Simulation summary

At the DFT (r2SCAN) level, an O vacancy with added NH near the interface of nitrided SiO2 on the polar faces of 4H-SiC (0.9 Å from interface 1 on the nitrided amorphous SiO2 side, Si face (0001) of 4H-SiC) (remark: one site in one model; shallow levels aren't counted; the passivant doesn't stay bonded at the defect; includes a wider rearrangement of the stack; its rebonding leaves an atom further out short of a bond) shows a most stable defect charge state at the valence-band edge of 4H-SiC of 2 e and a defect charge state with the Fermi level at the conduction band edge of 4H-SiC of 0.00 e.